DFT results

- Pd<sub>4</sub>Mg<sub>4</sub>LiGeSb<sub>3</sub> (R3m, no. 160): r2SCAN+rVV10 bulk modulus 91 GPa
- La2Ag2NiO4 (P4/mmm): r2SCAN bulk modulus 78 GPa
- LuHfN2 (P4/mmm): r2SCAN bulk modulus 236 GPa
- ZnIn2As2I2 (Pmn21): r2SCAN+rVV10 bulk modulus 25 GPa
- MoGa<sub>2</sub>O<sub>6</sub> (P4<sub>2</sub>/mnm, no. 136): r2SCAN bulk modulus 220 GPa
- GaNaCs<sub>2</sub>OS<sub>2</sub> (P2<sub>1</sub>/c, no. 14): r2SCAN bulk modulus 19 GPa
- VMg<sub>3</sub>O<sub>4</sub> (Cmmm, no. 65): r2SCAN+U bulk modulus 172 GPa
- Bi<sub>3</sub>NaS<sub>5</sub> (P-1, no. 2): r2SCAN+rVV10 bulk modulus 39 GPa
- TaMoO4 (P2/c): r2SCAN+U bulk modulus 213 GPa
- KNa2As (Fm-3m): r2SCAN+rVV10 bulk modulus 25 GPa
- LaGa2N3 (Cmc21): r2SCAN bulk modulus 150 GPa
- Ti<sub>3</sub>O<sub>2</sub> (R-3c, no. 167): r2SCAN bulk modulus 216 GPa
- GaScO<sub>3</sub> (Pna2<sub>1</sub>, no. 33): PBEsol bulk modulus 170 GPa
- Rb6MnInO6 (P-1): r2SCAN+U bulk modulus 34 GPa
- Au<sub>3</sub>GdO<sub>6</sub> (I4<sub>1</sub>/a, no. 88): r2SCAN bulk modulus 98 GPa
- SnZnLaAs (I4/mmm, no. 139): r2SCAN+rVV10 bulk modulus 65 GPa
- Ga<sub>2</sub>La<sub>2</sub>PbSrO<sub>8</sub> (P2<sub>1</sub>, no. 4): r2SCAN bulk modulus 94 GPa
- Be<sub>3</sub>P<sub>2</sub>Se<sub>2</sub> (I4<sub>1</sub>/amd, no. 141): r2SCAN+rVV10 bulk modulus 88 GPa
- MnP-type nickel monogermanide: r2SCAN bulk modulus 149 GPa
- Mo<sub>7</sub>Ti (P4/mmm, no. 123): r2SCAN bulk modulus 252 GPa
- ZrY<sub>2</sub>S<sub>5</sub> (Pnma, no. 62): r2SCAN+rVV10 bulk modulus 93 GPa
- PbSnO2 (P4mm): r2SCAN bulk modulus 34 GPa
- HfTiGeO6 (P21/c): r2SCAN bulk modulus 217 GPa
- ordered Sn<sub>0.5</sub>Ge<sub>0.5</sub>Se<sub>0.5</sub>S<sub>0.5</sub> (Pmc2<sub>1</sub>, no. 26): r2SCAN+rVV10 bulk modulus 32 GPa